sapphire (alumina), Ir interstitial (Ir_i), q = 0, S = 1/2, approximately C1 symmetry
functional: DD-PBE0 on HSE06 geometries
remark: this charge is never the stable one
net spin magnetization summed over all Al sites: -0.02 electrons
net spin magnetization summed over all Ir sites: 0.77 electrons
net spin magnetization summed over all O sites: 0.24 electrons